the product complex of the gas-phase reaction Hf(N(CH3)2)3Cp + cyclo[NHSiH2NHSiH2] → Hf(cyclo[NSiH2NHSiH2])(N(CH3)2)2Cp + HN(CH3)2 (singlet; second reactant: a molecular model of a silazane ring of two Si; surface modeled: silicon nitride) was studied in ωB97X-D3(BJ), where its additional inter-reactant Hf–Si bond distance equals 3.02 Å, its Mayer bond order for the additional inter-reactant Hf-Si bond equals 0.17, its additional inter-reactant N–Si bond distance equals 2.08 Å, its Mayer bond order for the additional inter-reactant N-Si bond equals 0.49 and its overall charge on the first reactant's atoms by Hirshfeld (stockholder) partitioning equals 0.42 e.